Simulation summary

## Cl atom transfer from adsorbed TaCl5 to the Si-terminated TaSi2(10-12) surface, leaving TaCl4*
rev-vdW-DF2 results
r(Ta···Cl) of the scissile bond in the transition structure: 3.15 Å
magnitude of the TS imaginary frequency with the slab atoms held fixed: 139 1/cm
Q_ads^TS (Bader, net): -1.46 e
ZPE correction to the forward barrier: -0.02 eV

## Ta(CH3)3Cl2(ad) + Al(CH3CH(CH2)CH3)2(ad) → Ta(CH3)3Cl(ad) + Al(CH3CH(CH2)CH3)2Cl(ad) on Al3Ta(110) (Al-terminated)
rev-vdW-DF2 results
remark: further bonds break past the saddle
r(Ta···Cl) of the scissile bond in the transition structure: 2.79 Å
dTS(Al-Cl), forming bond: 3.07 Å
magnitude of the TS imaginary frequency with the slab atoms held fixed: 25 1/cm
Q_ads^TS (Bader, net): -2.25 e
ZPE correction to the forward barrier: 0.04 eV

## elementary step Ta(HCl)NCl(ad) → TaNCl(ad) + HCl(ad) on ε-TaN(10-11) terminated by N atoms
rev-vdW-DF2 results
remark: a reactant or product has no intact minimum
r(Ta···Cl) of the scissile bond in the transition structure: 3.16 Å
magnitude of the TS imaginary frequency with the slab atoms held fixed: 46 1/cm
Q_ads^TS (Bader, net): -0.26 e
ZPE correction to the forward barrier: -0.02 eV